First-principles data

compound; space group; system; functional; remark; result
Pt_S defect in a free-standing 1T-HfS2 monolayer; -; -; hybrid DFT (HSE06); -; "most stable charge state for EF at midgap 0.00 e; most positive stable charge state 2 e; lower end of the range of stable charges 0.00 e"
Si(100)-(2×1), with one F on each dimer atom; -; "etch step (*Ge)2(*GeF)SiF + F(g) → (*Ge)(*GeF)SiF2 + *Ge• (F• breaking the Si-Ge back bond, from the Si side; Ge in place of three of the site's Si neighbours), 1.18 nm² cell"; r2SCAN+rVV10; its electronic state is in doubt; r(Si–F) for the newly formed bond, product 1.59 Å
beta-Si3N4; P63/m; vanadium (V, which isn't a vacancy) on Si's site, charge -1, spin 1, about Cs symmetry, nucleus: Si with 4 N at 1.67 to 1.75 Å, 3.07 Å from the atom with the most spin, mean of 2 alike; r2SCAN on HSE06 geometries; -; local spin population from Voronoi analysis 0.010 electrons
H-passivated diamond(111), one H on each top C atom; -; etch step (*C)3CH + CH3(g) → (*C)3C• + CH4(g) (CH3• taking H), in-plane cell area of 0.88 nm²; transition-state theory on rev-vdW-DF2//r2SCAN+rVV10; "r2SCAN+rVV10 missed its lab check on barriers; semilocal DFT tends to lower or remove radicals' barriers"; "log10 of the reaction rate per free site in s⁻¹ from the gas phase at 1 Torr and 25 °C 2.6; log10 of the reaction rate per free site in s⁻¹ from the gas phase at 1 Torr and 250 °C 3.1; log10 of the reaction rate per free site in s⁻¹ from the gas phase at 1 Torr and 600 °C 3.6; base-10 logarithm of the first-order rate constant in s⁻¹ for reaction of the adsorbed reactant at 25 °C 9.3"
wurtzite ZnO; P63mc; B on O's site, charge +3, B relaxed off the site, like an interstitial beside a vacancy, no free-carrier scattering, 1e20 defects/cm³, 300 K, relaxation-time approximation; HSE06 (partly with r2SCAN force constants) + T-matrix and Boltzmann transport; "the same calculation in r2SCAN missed its lab check on dopants that give free carriers; the defect's scattering is probably a little low; from a small supercell, whose images affect the defect strongly; the force constants are rough"; "frequency below which phonons carry 50% of the heat 1.4 THz; phonon mean-free-path threshold below which 50% of heat conduction occurs 130 nm"
first intermediate in the cleavage of the Si–Ge bond of the SiGe cluster model Si(GeH3)(OH)2-GeH3 by HF in aqueous solution; -; "2 further explicit waters, etchant at 1 mol/L, associative path; at this point: adduct"; B3LYP-D4/C-PCM; -; "length of the Si–Ge bond to the leaving group 2.407 Å; Si–F distance to the incoming group 1.787 Å; ∠(new ligand–central atom–leaving group) 88 °"
N2H4(ads) → NH2NH(ads) + H(ads) on Ru(0001) at a CO precoverage of 9.8 nm⁻²; -; A = 1.02 nm²; RPBE//rev-vdW-DF2; -; "reaction barrier measured from the adsorbed reactant 1.26 eV; reverse activation barrier from the separately adsorbed products 1.59 eV; ΔETS relative to the clean surface (gas-phase reference for both) 0.31 eV"
a-In–Ga–Zn–O with cation ratio In:Ga:Zn = 1:2:1; -; "O atom (of a hydroxyl; neighbours Ga at 1.89 Å (which has 5 O), Zn at 2.00 Å (4 O); H at 0.976 Å; 0.98 Å from the defect) at interstitial H (charge +1; as a hydroxyl; nearest metals Ga at 2.4 Å, Zn at 2.6 Å, Ga at 2.7 Å, Ga at 3.3 Å and In at 3.4 Å)"; HSE06 on r2SCAN geometries; "such values missed their lab check; a learned potential made the glass; the sign means little, as η is near 1"; "electric quadrupole coupling constant C_Q of the O-17 nucleus -6.12 MHz; EFG tensor asymmetry 0.94"
α-phase Al2O3(0001), bare before modification, O replaced by 2 F, 5.1 per nm²; -; recoil ejection of AlF from the surface, Al at z_top − 1.15 Å (z_top = highest atom), AlF kicked as one unit along the outward normal, bonded to the surface via 2 Al-O and 2 Al-F, A = 1.37 nm², T = 0 K; r2SCAN molecular dynamics; not checked against measurements; "residual outward E_trans of escaped AlF3 (est., E_recoil = 8.863 eV) 1.01 eV; residual outward E_trans of escaped AlF3 (est., E_recoil = 11.21 eV) 2.58 eV; residual outward E_trans of escaped AlF3 (est., E_recoil = 16.59 eV) 5.70 eV"
cyclo[CH(SiCl3)CHCHCHCH] adsorbed on Si-terminated HfSi(210) (axes b < c < a); -; -; detailed balance with unit sticking on rev-vdW-DF2; this method missed its lab check on binding energies; "lg(k_des/s⁻¹) at T = 200 °C 5.7; lg(k_des/s⁻¹) at T = 300 °C 7.7; lg(k_des/s⁻¹) at T = 400 °C 9.1"
SiMe3Cl adsorbed on bare amorphous HfO2; -; coverage 0.84 per nm², reacted: split into SiC3H9 (on O) and Cl (on Hf), 1 Si-Cl bond opened; RPBE-D3//r2SCAN+rVV10; "not checked against measurements; one small patch, and a learned potential made the glass; other products may be lower"; reactive adsorption energy relative to the gas-phase molecule (negative = exothermic) -2.36 eV
alpha-gallium oxide; R-3c, no. 167; C(O) center, μi = μi(pure element) for every species; hybrid DFT (HSE06); "an unsure finite-size correction; not checked against measurements"; defect formation energy at the valence band maximum (q = +6) -7.32 eV
rock-salt CaO with 4 Ba for Ca in 16 formula units; -; one quasi-random cell, stress-free, space group P1, pseudocubic axes a ≤ b ≤ c; PBEsol on r2SCAN+rVV10 geometries; not checked against measurements; "average Born effective charge of O along the a axis -2.50 e; mean Born effective charge Z*bb of O -2.45 e; mean Born effective charge Z*cc of O -2.44 e"
short-circuited TiN(111)/Hf0.5Zr0.5O2(001)/TiN(111) capacitor with a polar Pca2_1 film and Ti-terminated electrodes; -; film 8 cation planes thick, ordered alloy, rock-salt TiN strained in-plane to the film, abrupt one-domain model, polarization measured against cubic fluorite, O depleted by 1/2 per outermost cation at the top interface, polarization toward the top interface; r2SCAN+rVV10; "not checked against measurements; the film became distorted at an interface"; Ez in the film (+z along the out-of-plane polarization) -3.0 MV/cm
ordered Hf0.5Zr0.5O2; P-1, no. 2; Ce(Hf) center, alloy with an ordered atomic arrangement; DFT (r2SCAN); -; "Q_Bader(Ce), q = 0 2.41 e; Q_Bader(Ce), q = -1 2.12 e"
an antiparallel bilayer of CdI2-type ZnCl2 on HfS2 in AbC BaC stacking; -; sites lettered from the bottom, anions in capitals, strained to a common lattice; r2SCAN+rVV10; not checked against measurements; "E_tot − E_tot(AbC AcB stacking) 7.43 meV per unit cell; interlayer distance between facing atomic planes 3.130 Å; electrostatic potential jump from the vacuum below to the vacuum above 51.9 mV; interlayer shear mode frequency in the rigid-layer approximation 14.3 1/cm; rigid-layer breathing mode frequency 33.4 1/cm; electron transfer from the bottom layer to the top layer -1.29 ×10¹² cm⁻²"